Simulation summary

We ran hybrid DFT (HSE06) on V_O with added H near the a-SiO2/a-InGaZnO4 interface (model 2) (1.7 Å from interface 1 on the amorphous SiO2 side) (remark: one site in one model; includes a wider rearrangement of the stack; the passivant doesn't stay bonded at the defect; an unsure charge correction; not checked against measurements) and found that its binding energy (positive if bound) relative to a free H atom (Fermi level at the VBM of amorphous InGaZnO4) is 6.01 eV and its binding energy (positive if bound) relative to a free H atom (Fermi level at mid-gap of amorphous InGaZnO4) is 4.70 eV.